Simulation summary

the aqueous reaction H2O + GeH2(SiH3)2 → H2 + GeH(OH)(SiH3)2, undissociated molecules at 1 mol/L in pure water, no explicit solvent by ωB97M-V/SMD//B3LYP-D4 (remark: checked against only a few measurements) → Gibbs free energy of reaction at 25 °C 11.5 kJ mol⁻¹, ΔE_rxn (electronic) 24.3 kJ mol⁻¹
aqueous cleavage of the Si-O bond of SiH2(OSiH3)-OSiH3 (a cluster model of hydrogen silsesquioxane) by water (helped by H3PO4), 3 additional explicit water molecules, 1 M etchant, associative mechanism by r²SCAN-D4/SMD//B3LYP-D4 (remark: this method missed its lab check; the change with temperature is unreliable) → log10 of the Eyring rate constant per bond (s⁻¹) at 80 °C and 1 M etchant 1.3, log10 of the Eyring rate constant per bond (s⁻¹) at 160 °C and 1 M etchant 1.5
unimolecular decomposition ReS2⁻ → S⁻ + ReS in vacuum by ωB97M-V//ωB97X-D3(BJ) (remark: not checked against measurements; a ground state's spin is unsure) → D(0 K) 5.66 eV
MoOCl4/Mo(321) adsorption system by r²SCAN+rVV10//rev-vdW-DF2 (remark: the same calculation in rev-vdW-DF2 missed its lab check) → chemisorption or physisorption energy (negative if bound) -7.59 eV, E_form using solid Mo and HCl, H2O and H2 gases as references -8.28 eV
Ru atom inserted into amorphous Zr2Al2O7, total cell charge 0, mean over cells of the lowest-energy site by DFT-r2SCAN (remark: a learned potential made the glass) → atoms-in-molecules (AIM) charge on Ru 0.26 e, N↑ − N↓ 0 μB
gas-phase reaction Si(vinyl)Cl3 → SiCl3 + vinyl by a collision-limit estimate on ωB97M(2)//PBE0-D3(BJ) (remark: not checked against measurements) → log10 of the upper limit to the high-pressure-limit rate constant (s⁻¹) at 200 °C -28.0, log10 of the upper limit to the high-pressure-limit rate constant (s⁻¹) at 300 °C -19.7, log10 of the upper limit to the high-pressure-limit rate constant (s⁻¹) at 400 °C -14.0
near-interface O vacancy in Al2O3/Si(001), d = 5.4 Å into a-Al2O3 from interface #1, Si(001) (upper face)/Al2O3, site CN = 4 (to Al) by DFT-r2SCAN (remark: one site in one model; one charge is only metastable; the same calculation in HSE06 missed its lab check) → +1/0 trap level above the silicon valence band edge 1.01 eV
cubic iridium [Fm-3m], substitutional W on the Ir site at the 1/2⟨110⟩ edge dislocation, b = 1/2⟨110⟩, line direction ⟨112⟩, slip plane (111), defect spacing of 9.4 Å along the line by DFT-PBEsol → nearest-neighbor distance of W at the dislocation core 2.58 Å, Löwdin charge on W at the dislocation core 0.21 e, lowest-energy site to core center distance 1.3 Å, excess Voronoi volume of its most stable site in the clean dislocation core 5.8 %
anatase titanium dioxide, substitutional Al on the Ti site, q = +1, S = 1, approx. Cs point group by r²SCAN on HSE06 geometries (remark: a lower, rearranged state exists) → spin population summed over all Al atoms -0.01 electrons, spin population summed over all O atoms 2.13 electrons, spin population summed over all Ti atoms -0.12 electrons
α-cristobalite SiO2(101) with 4.9 Q³ silanols/nm², Cl atom (in Cl2H2HfN; bonded to Hf; one of 2 alike) of the adsorbed product of the step O-HfCl3* + NH3 → O-HfCl2(NH2)* + HCl (earlier: HfCl4 binds at O-H and loses Cl as HCl), 0.61 nm⁻² coverage by PBEsol ΔSCF on r²SCAN+rVV10 geometries (remark: not checked against measurements; the product may have lower forms) → Cl 2p3/2 binding energy minus that of Cl bonded to Hf in gaseous HfCl4 -1.33 eV
InGaZnO4 [P2/m], Al on Ga's site next to N on O's site, Ga and Zn ordered in rows, charge +2, spin 1/2, on the O site with 2 Ga and 2 Zn at a mean 1.99 Å, about Cs symmetry, nucleus: Al with 4 O at 1.76 to 2.04 Å and 1 N at 1.85 Å, part of the defect, 1.85 Å from the atom with the most spin by DFT-HSE06 (remark: the isotropic part lacks core polarization) → smallest-magnitude principal value of the ²⁷Al hyperfine tensor -13.2 MHz, aluminum-27 A-tensor principal value ranked second by magnitude -15.1 MHz, ²⁷Al principal hyperfine constant Aii (largest in magnitude) -16.6 MHz
an isolated pair of neutral Ru and Pb atoms, lowest electronic state found, relative to the separate atoms by scalar-relativistic CCSD(T) (remark: not checked against measurements; lacks spin-orbit coupling, which matters here) → pair interaction energy at an interatomic distance of 2.4 Å -2.207 eV
non-crystalline In–Ga–Zn oxide with [In]:[Ga]:[Zn] = 1:3:2, O atom (bonded to 4 Zn; 3.94 Å from the defect) at an O vacancy holding two H (charge +2; as one H on metal and a hydroxyl; the missing O was bonded to 2 Ga and 1 Zn; nearest metals Ga at 1.9 Å, Ga at 2.0 Å, Zn at 2.9 Å, Ga at 3.3 Å and Ga at 3.3 Å) by HSE06 on r²SCAN geometries (remark: such values missed their lab check; a learned potential made the glass) → oxygen-17 quadrupolar coupling C_Q -1.31 MHz
amorphous indium gallium oxide with an atomic In:Ga ratio of 3:1, O atom (neighbours In at 2.03 Å (which has 4 O), In at 2.07 Å (5 O), In at 2.20 Å (6 O); 2.48 Å from the defect) at an O vacancy (charge +1; the missing O was bonded to 2 In and 1 Ga; nearest metals Ga at 1.8 Å, In at 2.1 Å, In at 2.7 Å, In at 2.9 Å and In at 3.7 Å) by HSE06 on r²SCAN geometries (remark: not checked against measurements; a learned potential made the glass; this form is never the stable one in HSE06) → ¹⁷O isotropic hyperfine coupling constant -27.8 MHz, smallest-magnitude ¹⁷O A-tensor principal component -18.9 MHz, ¹⁷O hyperfine principal value (intermediate in magnitude) -19.1 MHz, ¹⁷O HFC tensor principal value of greatest magnitude -45.5 MHz
an extra K atom in amorphous MgSiO3, charge +1, mean over cells by DFT-r2SCAN (remark: a learned potential made the glass) → Bader charge of potassium (K) at the saddle point of the diffusion hop 0.84 e, total magnetic moment at the transition state of migration 0 μB, d_min(K–X), X = any atom, migration saddle point 2.43 Å, strain energy of the glass at the transition state of migration 2.05 eV
InGaZnO4 in the R3m structure with 11.1% Nb occupancy of the Ga positions (dopant density 1.4×10²¹ cm⁻³), crystal with separate Ga and Zn layers, neutral dopants in a periodic supercell, undoped r2SCAN lattice parameters, Cs site symmetry, without SOC by HSE06 on r²SCAN geometries (remark: not checked against measurements; another form is close in energy, and other methods may prefer it) → Ω_cell × rms electron–dopant matrix element Mkk′ for k and k′ 0.73 Å⁻¹ apart at 1.51 eV from the band edge 50 eV Å³
isolated system of one neutral carbon atom and one neutral osmium atom, lowest-lying electronic state obtained by scalar-relativistic r²SCAN → ΔE from the lowest to the next-lowest electronic configuration found at R = 0.2 Å 0.22 eV, ΔE from the lowest to the next-lowest electronic configuration found at R = 0.25 Å 0.25 eV, ΔE from the lowest to the next-lowest electronic configuration found at R = 0.3 Å 0.50 eV, ΔE from the lowest to the next-lowest electronic configuration found at R = 0.35 Å 0.97 eV, ΔE from the lowest to the next-lowest electronic configuration found at R = 0.7 Å 0.53 eV, ΔE from the lowest to the next-lowest electronic configuration found at R = 0.8 Å 0.28 eV
Sn-doped CaTiO3 perovskite (7 Sn replacing Ti per 8 f.u.), one quasi-random atomic arrangement, vanishing stress tensor, symmetry P-1, pseudo-cubic axes a, b, c from shortest to longest by PBEsol on r²SCAN+rVV10 geometries (remark: not checked against measurements) → ⟨Z*aa⟩ of Ca 2.38 e, average Born effective charge of Ca along the b axis 2.49 e, Born effective charge along c averaged over all Ca ions 2.46 e, ⟨Z*aa⟩ of Sn 4.30 e, average Born effective charge of Sn along the b axis 4.33 e, Born effective charge along c averaged over all Sn ions 4.33 e
an O vacancy with added S near the interface of amorphous HfO2 on amorphous InGaZnO4, 0.8 Å into the amorphous InGaZnO4 from interface 1 by TASK (remark: one site in one model; a metastable level in HSE06; the glass itself may hold the carrier; includes a wider rearrangement of the stack; the same calculation in HSE06 missed its lab check) → E(+3/+2) − EV, with EV of amorphous InGaZnO4 0.92 eV, E(+1/0) − EV, with EV of amorphous InGaZnO4 0.31 eV
gallium and niobium co-doped tetragonal-phase ZrO2 (P42/nmc), at 6.25% and 6.25% of cation sites, respectively, relaxed lattice parameters and positions (zero stress), one Zr28Ga2Nb2O64 SQS, no configurational averaging by DFT-HSE06 (remark: not checked against measurements; the tetragonal cell is distorted, and is tetragonal only on average) → calculated band-gap energy (counting any defect levels) 4.91 eV
cubic niobium [Im-3m], under (123)[11-1] shear, all other stress components relaxed by DFT-r2SCAN → small-strain shear modulus 24.2 GPa
bare TiN(100), C atom (bonded to H, N and 2 C; one of 2 alike) of intact adsorbed SiH3(NiPr2), coverage 0.86 per nm² by RPBE ΔSCF on r²SCAN+rVV10 geometries (remark: its lab check passed, but had no case like this; the hole is probably overscreened in this small cell) → carbon 1s electron binding energy below the Fermi level after calibration against a single experimental peak 286.71 eV
Si-Si bond cleavage in Si(SiH3)F2-SiH3 (a cluster model of silicon) by HF in aqueous solution, 6 additional explicit water molecules, 1 M etchant, associative mechanism by PBE0-D3(BJ)/SMD//B3LYP-D4 (remark: this method missed its lab check; the change with temperature is unreliable; B3LYP-D4 and ωB97M-V disagree, so the saddle may be misplaced) → log10 of the Eyring rate constant per bond (s⁻¹) at 80 °C and 1 M etchant -1.4
baddeleyite-type hafnia, substitutional Ti on the Hf site, defect charge q = 0, orientation-averaged by r²SCAN + T-matrix and Boltzmann transport (remark: this method missed its lab check; the host's anharmonic force constants fit less well than usual) → lattice thermal conductivity κL (300 K, 1e17 defects/cm³) 13.0 W m-1 K-1, phonon thermal conductivity at room temperature and a defect density of 1 × 10¹⁸ cm⁻³ 13.0 W m-1 K-1, lattice thermal conductivity at room temperature for a defect concentration of 1 × 10¹⁹ cm⁻³ 12.9 W m-1 K-1, κL at room temperature with 1 × 10²⁰ defects/cm³ 12.2 W m-1 K-1, kL (300 K, defect conc. 1e21 cm⁻³) 8.55 W m-1 K-1